Relaxed structures from a DFT study of Ga on Si's site at the Si core of the 30° Shockley partial in SiC (F-43m)

They can include metastable forms and reference structures, such as a clean host or a free molecule. Learned potentials proposed many of the starting structures, and made any amorphous part.

The defect in the dipole's cell (C288GaSi287, charge +1), relaxed in r2SCAN:
576
Lattice="16.4965 -15.1155 0.7512 15.6266 15.1155 -0.6638 0 0 12.3218" pbc="T T T"
C 9.607 7.226 -0.271
Si 20.338 5.351 -0.161
C 20.321 7.226 -0.171
Si 11.404 7.848 -0.19
Si 22.091 7.861 -0.228
C 11.422 9.745 -0.174
Si 13.271 2.824 -0.087
Si 18.615 2.832 -0.068
C 13.222 4.709 -0.14
C 18.573 4.714 -0.117
Si 15.002 5.337 -0.119
C 14.986 7.223 -0.133
Si 16.765 7.85 -0.129
C 16.77 9.736 -0.108
Si 13.218 10.368 -0.114
Si 18.547 10.362 -0.127
C 18.568 12.246 -0.077
Si 11.667 0.299 0.043
Si 16.938 0.311 0.044
C 16.854 2.196 -0.045
C 13.265 12.262 -0.048
Si 15.068 12.896 -0.027
C 9.975 -0.364 0.115
C 15.178 -0.32 0.058
Si 9.988 -2.252 0.228
Si 20.636 -2.199 0.196
C 22.521 -5.336 0.323
C 24.331 -2.757 0.347
Si 8.252 -4.814 0.363
Si 24.316 -4.687 0.393
C 8.273 -2.995 0.358
C 6.463 -5.392 0.451
Si 4.706 -2.235 0.543
Si 26.183 -2.199 0.621
C 4.735 -0.339 0.654
Si 3.049 0.317 0.737
C 31.686 -0.323 0.835
C 26.448 -0.347 0.862
Si 29.936 0.317 0.877
C 3.237 2.209 0.908
Si 5.059 2.818 0.971
Si 26.542 2.921 1.116
C 5.098 4.711 1.057
Ga 24.771 0.497 1.176
C 26.56 4.784 1.158
Si 6.904 5.314 1.19
Si 8.707 7.864 1.243
C 7.368 -0.503 1.256
C 8.785 2.143 1.317
C 24.778 2.411 1.261
C 10.525 4.699 1.33
Si 22.995 5.39 1.291
C 22.985 7.254 1.297
Si 10.565 2.807 1.386
Si 21.264 2.855 1.414
C 15.903 4.71 1.43
C 21.236 4.732 1.372
Si 12.313 5.331 1.383
Si 17.675 5.34 1.421
C 12.303 7.223 1.364
C 17.657 7.223 1.407
Si 14.091 7.849 1.403
Si 19.43 7.852 1.379
C 14.104 9.741 1.426
C 19.43 9.731 1.396
Si 15.892 10.367 1.442
C 14.181 2.194 1.478
C 19.516 2.204 1.479
Si 15.949 2.825 1.481
C 15.933 12.258 1.501
Si 17.721 12.893 1.49
C 12.525 -0.326 1.622
C 17.852 -0.319 1.6
C 23.098 -0.326 1.605
Si 9.001 0.268 1.57
Si 14.279 0.309 1.589
Si 19.603 0.32 1.578
C 14.406 -12.903 1.679
Si 16.191 -12.272 1.662
C 16.233 -10.382 1.725
Si 18.02 -9.756 1.739
Si 16.221 -4.718 1.74
C 16.176 -2.833 1.693
Si 12.609 -2.21 1.707
Si 17.944 -2.205 1.693
Si 12.702 -9.724 1.769
C 18.032 -7.866 1.764
C 12.696 -7.848 1.792
Si 14.469 -7.226 1.762
Si 19.819 -7.243 1.802
C 19.809 -5.352 1.785
C 14.448 -5.344 1.752
Si 10.888 -4.733 1.813
Si 21.595 -4.723 1.835
C 10.855 -2.853 1.78
C 21.559 -2.835 1.777
Si 7.358 -2.304 1.838
Si 23.339 -2.178 1.813
C 23.414 -7.89 1.922
Si 9.136 -7.244 1.893
C 9.124 -5.378 1.906
C 25.217 -5.337 1.969
Si 5.575 -4.763 2.006
C 5.589 -2.893 2.033
Si 27.023 -4.739 2.108
Si 5.798 0.272 2.11
C 27.061 -2.845 2.179
Si 28.88 -2.22 2.25
C 2.19 -0.327 2.271
Si 0.445 0.314 2.317
C 29.019 -0.321 2.403
Si 27.293 0.342 2.432
C 5.989 2.152 2.502
C 27.384 2.23 2.624
Si 25.665 5.389 2.721
Si 7.817 2.741 2.78
Si 23.88 2.934 2.806
C 7.813 4.661 2.767
C 23.883 4.786 2.823
Si 9.606 5.316 2.843
C 9.607 7.224 2.81
C 13.219 4.705 2.941
Si 20.338 5.354 2.918
C 14.986 7.223 2.947
C 20.322 7.231 2.909
Si 11.403 7.849 2.891
Si 22.093 7.87 2.851
C 11.419 9.747 2.909
C 11.483 2.182 2.969
C 16.855 2.197 3.033
C 22.158 2.232 2.959
Si 13.265 2.818 2.995
Si 18.614 2.833 3.011
C 18.573 4.715 2.961
Si 15.001 5.335 2.962
Si 16.768 7.851 2.951
C 16.777 9.739 2.972
Si 13.216 10.367 2.967
Si 18.558 10.367 2.953
C 13.257 12.262 3.033
C 18.6 12.257 3.001
C 15.192 -0.321 3.134
Si 11.585 0.301 3.136
Si 16.943 0.311 3.121
Si 22.221 0.357 3.076
Si 15.058 12.895 3.054
C 17.06 -12.905 3.192
Si 13.539 -12.26 3.236
Si 18.858 -12.277 3.207
C 13.511 -2.84 3.247
Si 15.271 -2.206 3.22
C 9.791 -0.344 3.216
C 20.499 -0.312 3.156
C 13.57 -10.373 3.295
C 18.905 -10.386 3.28
Si 20.702 -9.767 3.338
Si 15.351 -9.747 3.274
C 15.355 -7.86 3.298
Si 11.804 -7.232 3.344
Si 17.137 -7.235 3.301
C 11.786 -5.357 3.339
C 17.121 -5.347 3.29
Si 13.553 -4.722 3.293
Si 18.901 -4.724 3.308
C 18.856 -2.834 3.259
Si 9.944 -2.22 3.313
Si 20.63 -2.203 3.277
C 10.032 -7.866 3.405
C 20.719 -7.87 3.356
Si 22.514 -7.249 3.434
C 22.516 -5.34 3.405
Si 8.217 -4.734 3.45
C 8.179 -2.818 3.449
C 24.313 -2.771 3.427
C 6.455 -5.374 3.531
Si 24.31 -4.699 3.474
Si 4.768 -2.244 3.619
Si 26.145 -2.21 3.698
C 4.948 -0.351 3.71
Si 3.148 0.302 3.8
C 26.299 -0.299 3.933
C 31.651 -0.324 3.917
Si 29.908 0.322 3.961
C 3.261 2.196 3.982
Si 5.074 2.807 4.045
C 5.104 4.706 4.13
Si 26.548 2.902 4.197
C 26.545 4.764 4.241
Si 24.746 0.517 4.338
C 24.77 2.311 4.346
Si 6.906 5.313 4.268
Si 8.707 7.864 4.324
C 8.752 2.125 4.417
C 10.518 4.69 4.413
Si 22.989 5.394 4.372
C 12.302 7.22 4.444
C 22.982 7.256 4.373
Si 10.552 2.793 4.474
Si 21.254 2.856 4.499
C 15.903 4.709 4.511
C 21.231 4.732 4.452
Si 12.31 5.326 4.464
Si 17.675 5.339 4.501
C 17.656 7.222 4.488
Si 14.091 7.847 4.483
Si 19.429 7.85 4.46
C 14.105 9.739 4.504
C 19.427 9.728 4.48
Si 15.893 10.367 4.52
C 14.183 2.193 4.555
C 19.508 2.205 4.559
Si 15.951 2.825 4.56
C 15.934 12.258 4.573
Si 17.723 12.894 4.561
Si 16.184 -12.269 4.743
C 12.533 -0.329 4.67
C 17.835 -0.32 4.681
C 23.18 -0.289 4.681
Si 14.283 0.308 4.65
Si 19.581 0.32 4.664
C 14.394 -12.901 4.761
C 16.229 -10.38 4.806
Si 18.017 -9.753 4.82
C 18.031 -7.863 4.845
Si 14.466 -7.231 4.844
C 14.445 -5.348 4.835
Si 16.218 -4.721 4.822
C 10.856 -2.858 4.835
C 16.171 -2.836 4.776
Si 12.609 -2.213 4.774
Si 17.937 -2.206 4.775
Si 8.93 0.26 4.822
Si 12.695 -9.733 4.852
C 12.69 -7.856 4.875
Si 19.819 -7.24 4.883
C 19.812 -5.346 4.867
Si 10.888 -4.737 4.88
Si 21.599 -4.717 4.918
C 21.568 -2.817 4.86
Si 23.355 -2.183 4.905
C 23.415 -7.891 5.001
Si 9.135 -7.248 4.953
C 9.125 -5.383 4.951
C 25.216 -5.336 5.049
Si 5.572 -4.768 5.098
C 5.577 -2.902 5.146
Si 7.337 -2.297 5.099
Si 27.019 -4.729 5.187
C 27.047 -2.82 5.255
Si 28.87 -2.216 5.329
C 2.201 -0.325 5.313
Si 0.451 0.315 5.369
Si 5.722 0.289 5.363
C 28.977 -0.316 5.478
Si 27.246 0.36 5.578
C 5.957 2.176 5.6
C 7.341 -0.491 5.679
C 27.372 2.238 5.716
C 7.808 4.67 5.849
Si 25.656 5.391 5.806
Si 7.798 2.756 5.871
Si 23.866 2.925 5.917
C 23.877 4.781 5.889
Si 9.605 5.318 5.924
C 9.608 7.227 5.89
Si 22.09 7.861 5.931
C 11.5 2.184 6.048
C 22.147 2.226 6.035
C 13.223 4.709 6.021
C 18.571 4.714 6.043
Si 15.003 5.336 6.042
Si 20.336 5.351 6.001
C 14.986 7.222 6.027
C 20.32 7.226 5.99
Si 16.766 7.849 6.032
Si 11.403 7.851 5.969
C 11.42 9.752 5.983
Si 13.219 10.369 6.044
Si 18.548 10.361 6.034
C 16.852 2.195 6.116
Si 13.272 2.823 6.074
Si 18.612 2.832 6.094
C 16.771 9.735 6.052
C 18.569 12.246 6.083
C 13.263 12.264 6.105
Si 15.067 12.896 6.129
C 15.175 -0.321 6.218
C 20.487 -0.309 6.211
Si 11.668 0.299 6.204
Si 16.933 0.31 6.204
Si 22.216 0.348 6.168
C 17.063 -12.905 6.265
Si 13.534 -12.259 6.322
Si 18.862 -12.277 6.281
C 13.5 -2.837 6.328
C 18.854 -2.834 6.337
Si 15.264 -2.206 6.302
C 9.975 -0.364 6.276
C 13.566 -10.375 6.377
C 18.907 -10.386 6.355
Si 20.704 -9.771 6.414
Si 15.349 -9.748 6.356
C 15.354 -7.862 6.379
C 20.721 -7.872 6.435
Si 11.798 -7.23 6.426
Si 17.136 -7.236 6.382
C 11.776 -5.352 6.42
C 17.12 -5.348 6.37
Si 13.546 -4.721 6.374
Si 18.9 -4.723 6.39
Si 9.988 -2.253 6.389
Si 20.625 -2.197 6.358
C 10.022 -7.854 6.485
Si 22.515 -7.249 6.514
C 22.518 -5.339 6.486
Si 8.252 -4.815 6.524
C 8.273 -2.995 6.518
C 24.316 -2.769 6.51
C 6.462 -5.392 6.611
Si 24.312 -4.696 6.557
Si 4.707 -2.235 6.703
Si 26.144 -2.182 6.799
C 4.736 -0.339 6.813
Si 3.051 0.318 6.896
C 31.673 -0.321 6.984
Si 29.922 0.322 7.033
C 26.285 -0.28 7.071
C 3.238 2.209 7.068
Si 5.06 2.818 7.132
C 5.099 4.712 7.218
Si 26.522 2.905 7.292
C 26.543 4.769 7.323
C 7.369 -0.503 7.417
C 24.747 2.352 7.42
Si 6.904 5.315 7.352
Si 8.708 7.866 7.405
C 8.786 2.143 7.478
Si 10.566 2.807 7.547
C 10.525 4.7 7.491
C 21.233 4.731 7.533
Si 12.313 5.332 7.543
Si 22.99 5.394 7.453
C 12.304 7.224 7.522
C 22.983 7.257 7.454
Si 19.43 7.852 7.54
C 14.181 2.194 7.639
C 19.512 2.204 7.642
Si 15.95 2.825 7.643
Si 21.26 2.853 7.584
C 15.903 4.71 7.592
Si 17.675 5.34 7.583
C 17.657 7.223 7.569
Si 14.092 7.85 7.563
C 14.105 9.742 7.583
C 19.429 9.731 7.557
Si 15.892 10.368 7.601
Si 17.722 12.894 7.648
C 23.083 -0.312 7.691
Si 9.001 0.268 7.731
Si 19.591 0.32 7.74
C 15.933 12.259 7.657
C 14.399 -12.901 7.837
Si 16.188 -12.271 7.821
C 12.526 -0.326 7.784
C 17.843 -0.32 7.761
Si 14.279 0.309 7.75
Si 24.718 0.533 7.754
C 16.23 -10.382 7.885
Si 18.019 -9.756 7.9
Si 12.692 -9.732 7.934
C 18.031 -7.865 7.925
Si 14.465 -7.23 7.924
C 14.445 -5.347 7.913
C 19.81 -5.349 7.946
Si 16.219 -4.721 7.902
C 10.855 -2.853 7.941
C 16.172 -2.835 7.854
C 21.556 -2.826 7.938
Si 12.609 -2.21 7.869
Si 17.94 -2.206 7.855
C 12.69 -7.855 7.953
Si 19.819 -7.242 7.963
Si 10.887 -4.734 7.975
Si 21.596 -4.719 7.998
Si 7.359 -2.304 7.998
Si 23.331 -2.169 7.967
C 23.415 -7.889 8.083
Si 9.135 -7.245 8.054
C 9.124 -5.379 8.066
C 25.22 -5.334 8.129
Si 5.575 -4.762 8.166
C 5.589 -2.893 8.193
Si 27.025 -4.73 8.265
C 27.064 -2.83 8.33
Si 5.798 0.273 8.27
Si 28.886 -2.217 8.406
C 2.191 -0.327 8.425
C 29.029 -0.32 8.549
Si 0.447 0.316 8.47
Si 27.304 0.333 8.637
C 5.989 2.152 8.663
C 27.379 2.229 8.791
Si 7.817 2.742 8.941
C 7.813 4.661 8.928
Si 25.662 5.392 8.889
Si 23.888 2.956 8.997
C 23.877 4.804 8.977
Si 9.607 5.316 9.004
C 9.608 7.225 8.971
Si 11.404 7.849 9.049
Si 22.092 7.872 9.011
C 11.483 2.183 9.13
C 22.165 2.227 9.12
C 13.219 4.706 9.102
C 18.574 4.715 9.124
Si 15.001 5.335 9.123
Si 20.339 5.353 9.081
C 14.986 7.224 9.108
C 20.323 7.231 9.07
Si 16.767 7.852 9.112
C 11.422 9.746 9.063
C 16.776 9.741 9.132
Si 13.218 10.368 9.125
Si 18.557 10.367 9.114
Si 22.224 0.338 9.242
C 16.856 2.197 9.196
Si 13.265 2.818 9.157
Si 18.615 2.833 9.175
C 13.264 12.261 9.188
C 18.599 12.258 9.161
Si 15.063 12.896 9.211
C 17.061 -12.904 9.349
C 15.193 -0.321 9.297
C 20.492 -0.311 9.307
Si 11.585 0.301 9.297
Si 16.944 0.312 9.285
Si 13.534 -12.26 9.4
Si 18.859 -12.276 9.366
C 18.906 -10.384 9.44
Si 15.35 -9.747 9.435
C 13.512 -2.84 9.408
C 18.856 -2.833 9.419
Si 15.271 -2.206 9.382
Si 20.629 -2.199 9.441
C 9.791 -0.344 9.377
C 13.568 -10.373 9.456
Si 20.703 -9.765 9.498
C 15.355 -7.86 9.459
C 20.722 -7.867 9.517
Si 11.803 -7.232 9.507
Si 17.137 -7.235 9.462
C 11.786 -5.356 9.5
C 17.121 -5.347 9.451
Si 13.553 -4.722 9.454
Si 18.901 -4.722 9.47
Si 9.944 -2.219 9.474
C 10.032 -7.863 9.566
Si 22.517 -7.244 9.595
C 22.522 -5.332 9.564
Si 8.217 -4.733 9.61
Si 24.318 -4.684 9.633
C 8.179 -2.818 9.61
C 24.332 -2.749 9.581
C 6.455 -5.372 9.691
Si 4.768 -2.243 9.78
Si 26.185 -2.192 9.876
C 4.947 -0.35 9.87
Si 3.147 0.302 9.959
C 31.668 -0.324 10.069
Si 29.931 0.321 10.118
Si 24.787 0.532 10.134
C 3.261 2.197 10.141
C 26.433 -0.317 10.17
Si 5.074 2.808 10.205
C 5.104 4.707 10.29
Si 26.546 2.91 10.374
C 26.553 4.775 10.404
Si 6.906 5.314 10.428
C 24.787 2.348 10.509
Si 22.99 5.402 10.534
C 22.981 7.263 10.534
Si 8.708 7.868 10.484
C 8.751 2.125 10.578
Si 10.552 2.794 10.635
C 10.517 4.691 10.574
C 21.235 4.731 10.614
Si 12.31 5.327 10.624
C 12.301 7.221 10.604
C 17.656 7.222 10.649
Si 14.09 7.849 10.644
Si 19.43 7.851 10.621
C 19.427 9.728 10.641
C 14.183 2.194 10.717
C 19.515 2.205 10.722
Si 15.951 2.825 10.721
Si 21.266 2.851 10.662
C 15.903 4.71 10.672
Si 17.676 5.34 10.663
C 14.104 9.74 10.665
Si 15.892 10.368 10.681
C 15.934 12.259 10.735
Si 17.723 12.895 10.722
C 12.534 -0.328 10.831
C 17.843 -0.319 10.846
C 23.216 -0.269 10.811
Si 14.284 0.309 10.812
Si 19.593 0.32 10.825
C 14.401 -12.899 10.917
Si 16.187 -12.268 10.902
C 16.173 -2.834 10.937
Si 12.61 -2.212 10.936
Si 17.941 -2.205 10.937
C 16.232 -10.379 10.965
Si 18.019 -9.751 10.98
Si 12.698 -9.728 11.015
C 12.693 -7.851 11.036
C 18.033 -7.861 11.005
Si 14.468 -7.228 11.005
Si 19.822 -7.237 11.044
C 14.447 -5.345 10.996
C 19.816 -5.342 11.027
Si 10.889 -4.735 11.041
Si 16.22 -4.719 10.983
C 10.856 -2.857 10.996
C 21.579 -2.81 11.017
Si 8.929 0.26 10.983
Si 9.136 -7.244 11.115
C 9.125 -5.38 11.112
Si 21.605 -4.709 11.077
Si 23.37 -2.15 11.053
C 23.416 -7.889 11.161
C 25.219 -5.333 11.209
Si 5.572 -4.768 11.259
Si 27.028 -4.739 11.346
C 5.576 -2.902 11.307
Si 7.336 -2.297 11.26
C 27.073 -2.851 11.415
Si 28.89 -2.215 11.49
C 2.203 -0.325 11.475
Si 0.454 0.315 11.531
Si 5.721 0.289 11.524
C 29.05 -0.319 11.638
Si 27.319 0.333 11.706
C 7.34 -0.491 11.84
C 5.956 2.176 11.761
C 27.393 2.231 11.873
Si 7.797 2.756 12.032
C 7.807 4.67 12.01
C 23.881 4.797 12.048
Si 25.662 5.401 11.966
Si 23.897 2.938 12.062
Si 9.604 5.318 12.085
C 11.5 2.184 12.209
C 22.167 2.232 12.2
Si 22.253 0.351 12.319
C 17.064 -12.905 12.425
Si 18.863 -12.277 12.441
C 20.514 -0.31 12.376
Si 13.54 -12.26 12.482
C 13.574 -10.372 12.537
C 18.908 -10.386 12.515
Si 15.353 -9.746 12.516
C 15.358 -7.859 12.54
Si 17.138 -7.234 12.542
C 17.123 -5.346 12.531
Si 13.548 -4.718 12.535
Si 18.904 -4.721 12.55
C 13.502 -2.835 12.489
C 18.861 -2.832 12.498
Si 15.266 -2.204 12.463
Si 20.705 -9.77 12.575
C 20.722 -7.871 12.596
C 10.025 -7.846 12.646
Si 11.801 -7.225 12.587
C 11.778 -5.347 12.581
Si 22.516 -7.247 12.674
